Simulation summary

HgZnMg2Si4As8 (Pm)
functional: DFT-HSE06
remark: doubtful: it includes the strain energy of another functional's geometry
mixing energy relative to MgHgSi2As4 and MgZnSi2As4 in the Ama2 structure: 2.526 meV/atom